Calculated properties

Task: estimate the PBEsol on HSE06 geometries result for the S_Si–Sb_Si pair in diamond cubic Si (charge 0, spin 1/2, about C3v symmetry, nucleus: Sb with 3 Si at 2.54 Å, part of the defect, 3.87 Å from the atom with the most spin) (remark: the cell is far too small for this state).
Answer: e²qQ/h for ¹²¹Sb 183 MHz and spin density integrated over the atom's Voronoi cell 0.009 electrons

Task: estimate the hybrid DFT (HSE06) result for the In_Sn–Sb_Sn pair in tetragonal rutile SnO₂ (charge +1, spin 1/2, about Cs symmetry, nucleus: Sb with 6 O at 1.96 to 2.01 Å, part of the defect, 5.08 Å from the atom with the most spin).
Answer: e²qQ/h for ¹²¹Sb 68.3 MHz, EFG asymmetry parameter η 0.48 and spin density integrated over the atom's Voronoi cell 0.000 electrons